First-principles data

With PBEsol on HSE06 geometries, we obtain for an O vacancy in wurtzite OZn in P63mc, No. 186 (charge +1, spin 1/2, about C3v symmetry, nucleus: Zn with 4 O at 1.96 to 2.00 Å, 3.17 Å from the atom with the most spin, mean of 6 alike) (remark: this charge is never the stable one; the isotropic part lacks core polarization) a ⁶⁷Zn Fermi contact parameter a of 3.31 MHz and a ⁶⁷Zn dipolar hyperfine coupling T (A∥ = a_iso + 2T) of 0.33 MHz.